1. Rb2BaPaS4 [P2/m]: HSE computed E_gap 1.98 eV